Calculations on Pd impurity at the bcc-Mo Σ13(510)[001] STGB (one impurity atom per 0.76 nm²) with r2SCAN (remark: only its sign was checked against measurements) yield a Rice-Wang change in the work of separation per solute atom (negative if embrittling) (solute at its most stable site on either fracture surface) of -1.28 eV and a change in the work of separation per area (solute at its most stable site on either fracture surface) of -0.27 J/m².
Calculations on interstitial H at the coincidence interface of tetragonal WSi2(110) with Ta-terminated WC-type TaN(0001) (one solute atom per 0.71 nm², matched at 4:9 surface cells, rotated by 0.2°, TaN strained by 3.1% and 2.3%) with RPBE (remark: the same calculation in r2SCAN missed its lab check; an idealized interface, with no sites tried inside the TaN; the conductor would break within itself first) yield a Rice-Wang change in the work of separation per solute atom (negative if embrittling) (solute on the WSi2 fracture surface) of -0.57 eV.